DFT results

Task: estimate the r2SCAN meta-GGA result for an O atom (neighbours Ga at 1.84 Å (which has 4 O), Ga at 1.86 Å (3 O), In at 2.30 Å (6 O); 2.48 Å from the defect) at an O vacancy (charge +1; the missing O was bonded to 2 Ga and 3 Zn; nearest metals Ga at 1.6 Å, Zn at 2.3 Å, Zn at 2.4 Å, Ga at 2.4 Å and Zn at 2.4 Å) in reduced-density amorphous InGaZnO4 (ρ = 5.53 g cm⁻³) (remark: a learned potential made the glass; this form is never the stable one in HSE06).
Answer: s-channel spin population in the atom's projector augmented-wave sphere 0.006 electrons and p-orbital spin population in the atom's PAW sphere 0.059 electrons